Calculated properties

cubic yttrium oxide [Ia-3], complex of the hydrogen interstitial and a silicon atom occupying an yttrium lattice site
functional: DFT-HSE06
remark: Si_Y–H_i(-2) has rearranged away from the named sites
transition level ε(0/2-) measured from the VBM: 4.88 eV
transition level ε(0/2-) measured down from the CBM: 0.78 eV

HgIn$_4$As$_4$Se [R3m], dysprosium atom occupying a mercury lattice site
functional: r2SCAN+rVV10 with HSE06 band edges
remark: 4f levels left out
transition level ε(+/0) measured from the VBM: 0.30 eV
transition level ε(+/0) measured down from the CBM: 0.00 eV

BaZn(CO$_3$)F$_2$ [P6$_3$/m], fluorine vacancy defect
functional: DFT-HSE06
remark: further charges may be stable
transition level ε(+/-) measured from the VBM: 5.18 eV
transition level ε(+/-) measured down from the CBM: 1.97 eV

Cu$_2$CdSiTeSe$_3$ [Cm], terbium atom occupying a cadmium lattice site
functional: r2SCAN with HSE06 band edges
remark: 4f levels left out
transition level ε(+/0) measured from the VBM: 1.36 eV
transition level ε(+/0) measured down from the CBM: 0.01 eV

C$_{16}$H$_{12}$N$_2$O$_8$ [P-1], oxygen vacancy defect, site 2i at 0.31 0.17 0.72
functional: DFT-HSE06
transition level ε(+/0) measured from the VBM: 0.52 eV
transition level ε(+/0) measured down from the CBM: 2.72 eV

Sr2YAlTe5 [Cmc21], Zr on Y's site
functional: r2SCAN+rVV10 with HSE06 band edges
remark: further charges may be stable
transition level ε(+/0) measured from the VBM: 1.17 eV
transition level ε(+/0) measured down from the CBM: 0.60 eV

YSi$_3$N$_5$ [P2$_1$2$_1$2$_1$], magnesium atom occupying an yttrium lattice site
functional: DD-RSH-CAM
remark: further charges may be stable
transition level ε(0/-) measured from the VBM: 1.60 eV
transition level ε(0/-) measured down from the CBM: 4.30 eV

CdZnS2 [P-4m2], interstitial H
functional: r2SCAN with HSE06 band edges
transition level ε(+/-) measured from the VBM: 2.04 eV
transition level ε(+/-) measured down from the CBM: 0.50 eV